Computed values

When an In atom (with a share of the trapped electrons; neighbours O at 2.06, 2.06, 2.15 and 2.41 Å; nearest metal In at 2.83 Å; 4.22 Å from the defect) at interstitial H (charge -1; as a hydroxyl; nearest metals In at 2.6 Å, In at 3.0 Å, In at 3.0 Å, In at 3.3 Å and In at 3.3 Å) in amorphous In-Zn oxide (In:Zn = 5:1) is calculated with LAK ΔSCF on r²SCAN geometries (remark: not checked against measurements; a learned potential made the glass; the structure isn't a minimum in HSE06; it may ionize in a larger cell; metals trap two of the electrons, and in HSE06 such forms are almost never as stable as charge +1; includes a lasting rearrangement of the glass; without the cell's charged background, about 0.2 eV higher per unit of positive charge), the In 3d core-level binding energy shift relative to the In average in the defect-free film is -0.66 eV.
When an In atom (with a share of the trapped electrons; neighbours O at 2.11, 2.17, 2.22 and 2.31 Å; nearest metal In at 2.84 Å; 2.1 Å from the defect) at an O vacancy with one H 2.9 Å away (charge -1; as H on metal; the missing O was bonded to 2 Ga and 1 Zn; the metals nearest to the vacant site are In at 2.1 Å, In at 2.1 Å, Zn at 2.2 Å, Zn at 3.3 Å and Ga at 3.4 Å) in amorphous In-Ga-Zn-O (In:Ga:Zn = 2:1:2) is calculated with LAK ΔSCF on r²SCAN geometries (remark: not checked against measurements; a learned potential made the glass; it may ionize in a larger cell; metals trap two of the electrons, and in HSE06 such forms are almost never as stable as charge +1; includes a lasting rearrangement of the glass; without the cell's charged background, about 0.2 eV higher per unit of positive charge), the In 3d core-level binding energy shift relative to the In average in the defect-free film is -0.28 eV.
When an In atom (with a share of the trapped electrons; neighbours O at 2.05, 2.09, 2.15 and 2.23 Å; nearest metal In at 2.91 Å; 2.16 Å from the defect) at an O vacancy with one H 2.6 Å away (charge -1; as H on metal; the missing O was bonded to 3 In and 1 Ga; the metals nearest to the vacant site are In at 1.7 Å, Ga at 2.2 Å, In at 2.2 Å, Ga at 2.5 Å and Ga at 3.5 Å) in amorphous In-Ga oxide (In:Ga = 2:1) is calculated with LAK ΔSCF on r²SCAN geometries (remark: not checked against measurements; a learned potential made the glass; metals trap two of the electrons, and in HSE06 such forms are almost never as stable as charge +1; without the cell's charged background, about 0.2 eV higher per unit of positive charge), the In 3d core-level binding energy shift relative to the In average in the defect-free film is -0.51 eV.
We ran LAK ΔSCF on r²SCAN geometries on a metal with a share of the trapped electrons at an O vacancy holding one H (charge -1; with two electrons trapped on metals) in amorphous In-Ga-Zn oxide (In:Ga:Zn = 2:1:3) (remark: not checked against measurements; a learned potential made the glass; without the cell's charged background, about 0.2 eV higher per unit of positive charge; most sites may ionize in a larger cell; some sites aren't minima in HSE06; some sites include a lasting rearrangement of the glass; most sites are probably less stable than at charge +1) and found that its In 3d binding energy minus its mean value in the defect-free film (averaged over 27 In sites) is -0.42 eV, its lowest In 3d chemical shift from the mean indium binding energy in the defect-free film (27 sites where the atom is indium) is -1.15 eV, its maximum ΔEB(In 3d) over 27 In-occupied sites, referenced to the mean for In in the defect-free film is 0.08 eV, its average In 3d binding energy shift of the 4 In atoms coordinated by 3 O, with respect to the In average in the defect-free film is -0.35 eV, its average In 3d binding energy shift of the 16 In atoms coordinated by 4 O, with respect to the In average in the defect-free film is -0.41 eV and its average In 3d binding energy shift of the 4 In atoms coordinated by 5 O, with respect to the In average in the defect-free film is -0.67 eV.
We ran HSE06 ΔSCF on r²SCAN geometries on an In atom (with a share of the trapped electrons; neighbours O at 2.13, 2.24, 2.32 and 2.38 Å; nearest metal In at 2.84 Å; 3.28 Å from the defect) at interstitial H (charge -1; as a hydroxyl; nearest metals In at 2.7 Å, Zn at 2.7 Å, Ga at 2.8 Å, Zn at 2.8 Å and Zn at 3.3 Å) in amorphous In-Ga-Zn-O (In:Ga:Zn = 5:1:6) (remark: not checked against measurements; a learned potential made the glass; it may ionize in a larger cell; metals trap two of the electrons, and in HSE06 such forms are almost never as stable as charge +1; without the cell's charged background, about 0.2 eV higher per unit of positive charge) and found that its In 3d core-level binding energy shift relative to the In average in the defect-free film is -0.54 eV.
We ran LAK ΔSCF on r²SCAN geometries on an In atom (with a share of the trapped electrons; neighbours O at 2.09, 2.14, 2.17 and 2.31 Å; nearest metal In at 2.83 Å; 2.7 Å from the defect) at interstitial H (charge -1; as a hydroxyl; nearest metals Zn at 2.4 Å, In at 2.6 Å, In at 2.7 Å, Zn at 2.8 Å and In at 2.9 Å) in amorphous indium-zinc oxide (2:1 In:Zn) (remark: not checked against measurements; a learned potential made the glass; it may ionize in a larger cell; metals trap two of the electrons, and in HSE06 such forms are almost never as stable as charge +1; includes a lasting rearrangement of the glass; without the cell's charged background, about 0.2 eV higher per unit of positive charge) and found that its In 3d core-level binding energy shift relative to the In average in the defect-free film is -0.39 eV.
When an In atom (with a share of the trapped electrons; neighbours O at 2.15, 2.20, 2.33 and 2.34 Å; nearest metal Ga at 2.62 Å; 2.82 Å from the defect) at interstitial H (charge -1; as a hydroxyl; nearest metals Ga at 2.3 Å, Ga at 2.7 Å, Ga at 2.7 Å, Ga at 2.7 Å and In at 2.8 Å) in amorphous indium-gallium oxide (1:5 In:Ga) is calculated with r²SCAN ΔSCF (remark: not checked against measurements; a learned potential made the glass; metals trap two of the electrons, and in HSE06 such forms are almost never as stable as charge +1; includes a lasting rearrangement of the glass; without the cell's charged background, about 0.2 eV higher per unit of positive charge), the In 3d core-level binding energy shift relative to the In average in the defect-free film is -0.26 eV.
We ran HSE06 ΔSCF on r²SCAN geometries on an In atom (neighbours O at 2.09, 2.15, 2.18, 2.20, 2.23 and 2.30 Å; nearest metal Ga at 3.01 Å; 2.77 Å from the defect) at interstitial H (charge +1; as a hydroxyl; nearest metals Ga at 2.5 Å, Ga at 2.5 Å, In at 2.8 Å, In at 2.8 Å and Ga at 3.2 Å) in InGaZnO4 in the amorphous state (remark: not checked against measurements; a learned potential made the glass; includes a lasting rearrangement of the glass; without the cell's charged background, about 0.2 eV higher per unit of positive charge) and found that its In 3d core-level binding energy shift relative to the In average in the defect-free film is -0.19 eV.
When an In atom (with a share of the trapped electrons; neighbours O at 2.19, 2.22, 2.23, 2.37 and 2.49 Å; nearest metal Zn at 2.61 Å; 3.01 Å from the defect) at interstitial H (charge -1; as a hydroxyl; nearest metals Ga at 2.2 Å, Ga at 2.7 Å, Ga at 2.7 Å, Ga at 2.8 Å and In at 3.0 Å) in amorphous In-Ga-Zn-O (In:Ga:Zn = 1:4:1) is calculated with HSE06 ΔSCF on r²SCAN geometries (remark: not checked against measurements; a learned potential made the glass; metals trap two of the electrons, and in HSE06 such forms are almost never as stable as charge +1; includes a lasting rearrangement of the glass; without the cell's charged background, about 0.2 eV higher per unit of positive charge), the In 3d core-level binding energy shift relative to the In average in the defect-free film is -0.93 eV.
When an In atom (with a share of the trapped electrons; neighbours O at 2.08, 2.19 and 2.26 Å; nearest metal Zn at 2.62 Å; 3.16 Å from the defect) at interstitial H (charge -1; as a hydroxyl; nearest metals Zn at 2.4 Å, Zn at 2.5 Å, Zn at 2.5 Å, Zn at 2.5 Å and In at 3.1 Å) in amorphous In-Zn oxide (In:Zn = 1:2) is calculated with HSE06 ΔSCF on r²SCAN geometries (remark: not checked against measurements; a learned potential made the glass; it may ionize in a larger cell; metals trap two of the electrons, and in HSE06 such forms are almost never as stable as charge +1; includes a lasting rearrangement of the glass; without the cell's charged background, about 0.2 eV higher per unit of positive charge), the In 3d core-level binding energy shift relative to the In average in the defect-free film is -0.53 eV.
When an In atom (neighbours O at 2.08, 2.16, 2.17, 2.17, 2.32 and 2.32 Å; nearest metal Ga at 3.02 Å; 3.78 Å from the defect) at interstitial H (charge +1; as a hydroxyl; nearest metals In at 2.4 Å, Ga at 2.4 Å, Ga at 2.5 Å, In at 2.6 Å and In at 3.8 Å) in amorphous indium-gallium oxide (1:1 In:Ga) is calculated with LAK ΔSCF on r²SCAN geometries (remark: not checked against measurements; a learned potential made the glass; without the cell's charged background, about 0.2 eV higher per unit of positive charge), the In 3d core-level binding energy shift relative to the In average in the defect-free film is 0.19 eV.
When an In atom (neighbours O at 2.13, 2.15, 2.16, 2.16 and 2.22 Å; H at 2.01 Å; nearest metal In at 3.19 Å; 2.01 Å from the defect) at an O vacancy holding one H (charge -1; as H on metal; the missing O was bonded to 3 In; nearest metals In at 2.0 Å, In at 2.1 Å, In at 2.3 Å, In at 3.1 Å and In at 3.3 Å) in amorphous In-Ga-Zn-O (In:Ga:Zn = 4:1:1) is calculated with LAK ΔSCF on r²SCAN geometries (remark: not checked against measurements; a learned potential made the glass; metals trap two of the electrons, and in HSE06 such forms are almost never as stable as charge +1; includes a lasting rearrangement of the glass; without the cell's charged background, about 0.2 eV higher per unit of positive charge), the In 3d core-level binding energy shift relative to the In average in the defect-free film is -0.04 eV.
We ran HSE06 ΔSCF on r²SCAN geometries on an In atom (with a share of the trapped electrons; neighbours O at 2.16, 2.16, 2.20 and 2.29 Å; nearest metal Ga at 2.91 Å; 1.46 Å from the defect) at an O vacancy (charge 0; the missing O was bonded to 2 In and 1 Ga; nearest metals In at 1.5 Å, In at 1.8 Å, Ga at 2.2 Å, In at 3.6 Å and Ga at 3.7 Å) in amorphous In-Ga-Zn oxide (In:Ga:Zn = 3:2:1) (remark: not checked against measurements; a learned potential made the glass; the structure isn't a minimum in HSE06) and found that its In 3d core-level binding energy shift relative to the In average in the defect-free film is -0.31 eV.
When an In atom (with a share of the trapped electrons; neighbours O at 2.19, 2.23, 2.25, 2.36 and 2.62 Å; nearest metal Zn at 2.95 Å; 1.92 Å from the defect) at an O vacancy (charge 0; the missing O was bonded to 1 In and 3 Zn; nearest metals In at 1.9 Å, Zn at 2.0 Å, Zn at 2.3 Å, Zn at 2.4 Å and In at 2.9 Å) in amorphous In-Zn oxide (In:Zn = 1:1) is calculated with HSE06 ΔSCF on r²SCAN geometries (remark: not checked against measurements; a learned potential made the glass; it may ionize in a larger cell), the In 3d core-level binding energy shift relative to the In average in the defect-free film is -0.58 eV.
We ran LAK ΔSCF on r²SCAN geometries on an In atom (with a share of the trapped electrons; neighbours O at 2.13, 2.15, 2.16 and 2.18 Å; nearest metal Ga at 2.55 Å; 2.09 Å from the defect) at an O vacancy (charge 0; the missing O was bonded to 2 In and 1 Ga; nearest metals Ga at 1.4 Å, In at 2.1 Å, In at 2.5 Å, Ga at 2.9 Å and Ga at 3.3 Å) in amorphous indium-gallium oxide (1:2 In:Ga) (remark: not checked against measurements; a learned potential made the glass) and found that its In 3d core-level binding energy shift relative to the In average in the defect-free film is -0.82 eV.
When an In atom (neighbours O at 2.09, 2.12, 2.17 and 2.25 Å; H at 1.79 Å; nearest metal Ga at 2.90 Å; 1.79 Å from the defect) at an O vacancy holding one H (charge -1; as H on metal; the missing O was bonded to 1 In, 2 Ga and 1 Zn; nearest metals Ga at 1.6 Å, Ga at 1.6 Å, Zn at 2.1 Å, In at 2.1 Å and In at 3.7 Å) in amorphous In-Ga-Zn-O (In:Ga:Zn = 2:1:1) is calculated with r²SCAN ΔSCF (remark: not checked against measurements; a learned potential made the glass; it may ionize in a larger cell; metals trap two of the electrons, and in HSE06 such forms are almost never as stable as charge +1; without the cell's charged background, about 0.2 eV higher per unit of positive charge), the In 3d core-level binding energy shift relative to the In average in the defect-free film is -0.09 eV.